First-principles data

ordered Ga<sub>0.8</sub>Al<sub>0.2</sub>As in I-4 / PBEsol / m<sub>e</sub>* 0.04 m_0
CsRbCaH<sub>4</sub> in I4mm / PBEsol+D3(BJ) (remark: without LO-TO splitting) / highest-frequency Γ mode without LO–TO splitting 1204 cm-1
LiCa<sub>2</sub>SbO in P4/mmm / MACE-MPA-0 (machine-learned potential) / c<sub>44</sub> 52.07 GPa / Voigt-Reuss-Hill Poisson ratio ν<sub>VRH</sub> 0.189 / polycrystalline longitudinal sound velocity 5.629 km s⁻¹ / polycrystalline shear wave velocity 3.487 km s⁻¹ / Θ<sub>D</sub> (elastic) 420.2 K
Fr<sub>2</sub>RbH<sub>3</sub> in I4/mmm, -3% biaxial strain in the (100) plane / HSEsol+SOC / calculated lowest direct bandgap 2.792 eV
NaLiBe<sub>2</sub>Sb<sub>2</sub> in P-3m1, +3.6% uniaxial strain along [11-20], other dimensions held / AM05 (remark: without LO-TO splitting) / highest-frequency Γ mode without LO–TO splitting 464 cm-1
AgPt in P4/nmm / PBEsol / mean atomic volume 16 Å³ per atom
VN<sub>2</sub>S<sub>6</sub> in R3, +1.5% biaxial strain in the (0001) plane / rVV10 / lowest optical phonon frequency at Γ (imaginary shown as negative) 109.5 cm-1
Pb<sub>3</sub>Zn<sub>2</sub>Te<sub>5</sub> in I-4m2 / AK13 / m<sub>e</sub>* 2.13 m_0